DFT results

TASK run on oxygen vacancy near the interface of silicon (001) with HfSiO₄, 7.1 Å inside amorphous HfSiO₄ from interface 1 between HfSiO₄ and the upper (001) surface of Si, site with 2 Hf + 1 Si coordination (remark: one site in one model; one charge is only metastable; a nearby site is lower; a lower state of another sort isn't counted; not converged with the cell's size; a lower structure may be missing; the same calculation in HSE06 missed its lab check) finished: transition level above valence band of Si (+2/+1) = 1.71 eV
r²SCAN run on oxygen vacancy near the interface of silicon (001) with Si₂N₂O, a-Si₂N₂O side, 1.8 Å from interface 2, site with 2 Si nearest neighbors (remark: one site in one model; the defect moves or rebonds away from this site; its rebonding leaves an atom further out short of a bond; the same calculation in HSE06 missed its lab check) finished: transition level above valence band of Si (+1/0) = 0.41 eV
HSE06 run on an O vacancy near the interface of Hf0.5Zr0.5O2/SiO2 on Si(001), 0.1 Å into the amorphous Hf0.5Zr0.5O2 from interface 2, the first interface of SiO2 with Hf0.5Zr0.5O2 (remark: one site in one model; one charge is only metastable; the glass itself may hold the carrier; this method missed its lab check) finished: transition level above valence band of Si (0/-1) = 1.29 eV
HISS run on interstitial H near the interface of Al2O3 on Si(001), 0.5 Å into the amorphous Al2O3 from interface 1, the upper (001) face of Si against Al2O3, bonded to 1 O at charge +1, bonded to 1 Al at charge -1 (remark: one site in one model; a metastable level in HSE06; its rebonding leaves an atom further out short of a bond; the same calculation in HSE06 missed its lab check) finished: transition level above valence band of Si (0/-1) = 1.22 eV
r²SCAN run on interstitial H near the SiO₂/Si(001) interface with 1.5% in-plane biaxial tension, 5.5 Å deep in the amorphous SiO₂ measured from interface #1, number of bonds: 1 to O for charge +1 e, 1 to Si for charge -1 e (remark: one site in one model; one charge is only metastable; its depth differs with its charge; the same calculation in HSE06 missed its lab check) finished: transition level above valence band of Si (0/-1) = -0.16 eV
r²SCAN run on H-decorated S_Si near the (001) Si–Si₄O₅N₂ interface, depth in Si = 2.9 Å, relative to interface 1 (remark: one site in one model; the same calculation in HSE06 missed its lab check) finished: transition level above valence band of Si (+1/0) = 0.76 eV
HSE06 run on silicon vacancy close to the Si(111)/Si₃N₄ interface, 7.0 Å into the Si from interface 1, at a site bonded to 4 Si (remark: one site in one model; this method missed its lab check) finished: transition level above valence band of Si (0/-1) = 0.82 eV, transition level below conduction band of Si (0/-1) = 0.31 eV, transition level above valence band of amorphous Si3N4 (0/-1) = 2.26 eV, transition level below conduction band of amorphous Si3N4 (0/-1) = 2.18 eV
r²SCAN run on H-decorated B_Si near the (001) Si–HfO₂ interface, depth 0.0 Å into a-HfO₂ above interface 1, the upper Si(001) face (remark: one site in one model; one charge is only metastable; the passivant doesn't stay bonded at the defect; the same calculation in HSE06 missed its lab check) finished: transition level above valence band of Si (0/-1) = 1.80 eV, transition level above valence band of Si (0/-2) = 0.96 eV
HISS run on vacancy on the Si site near the interface of the ZrO₂/SiO₂ layers on Si(001), SiO₂/Si(001) interface 1 at the upper face of the Si, 7.2 Å deep in Si, site with Si coordination number 4 (remark: one site in one model; a nearby site is lower; a lower state of another sort isn't counted; the defect moves or rebonds away from this site; the same calculation in HSE06 missed its lab check) finished: transition level above valence band of Si (0/-1) = 0.68 eV
HSE06 run on Au on Si's site near the interface of pseudomorphic Si0.75Ge0.25 on Si(001), 2.1 Å into the Si₀.₇₅Ge₀.₂₅ from interface 1, site bonded to 4 Si (remark: one site in one model) finished: transition level above valence band of Si (0/-1) = 0.62 eV, transition level below conduction band of Si (0/-1) = 0.51 eV